First-principles data

K3LaY2Te6 (C2/m)
functional: DFT (PBEsol)
volume: 35.4 Å³ per atom

Rb2MgGeO4 (I-4)
functional: DFT (PBEsol)
hole mass (harmonic mean over directions): 2.441 m_e
shear modulus (Hill average): 24.09 GPa
Young's modulus (Hill average): 63.50 GPa
elastic constant C11: 122.5 GPa
elastic constant C12: 29.86 GPa
elastic constant C13: 47.45 GPa